Calculated properties

Task: estimate the rev-vdW-DF2 result for O on B's site beside Cl on N's site in free-standing monolayer h-BN (remark: the same atoms are lower as another defect; depends on the cell's size; a lower bound, as the guest's own compounds aren't counted; not checked against measurements).
Answer: formation energy of the neutral defect under B-rich conditions, with O from O2 gas and Cl from Cl2 gas 4.37 eV and formation energy of the neutral defect under N-rich conditions, with O from O2 gas and Cl from Cl2 gas 4.37 eV

Task: estimate the r2SCAN+rVV10 result for a vanadium-for-molybdenum substitution paired with an adjacent hydrogen adatom in free-standing 2H-phase monolayer MoS2 (remark: not checked against measurements).
Answer: formation energy when neutral (from bcc V, H2 gas and bcc Mo) 0.27 eV

Q: What does rev-vdW-DF2 give for vanadium on W's site in free-standing monolayer WSe2 (2H) under 2% biaxial compression (remark: not checked against measurements)?
A: The formation energy in the neutral charge state with bulk bcc V and bcc W as references is -0.24 eV.

Q: What does r2SCAN+rVV10 give for vanadium on W's site in free-standing monolayer WS2 (2H) under 2% biaxial compression (remark: a lower bound, as the guest's own compounds aren't counted; not checked against measurements)?
A: The formation energy in charge state 0, W-rich conditions, with V in equilibrium with bcc V is -0.04 eV and the formation energy in charge state 0, S-rich conditions, with V in equilibrium with bcc V is -2.54 eV.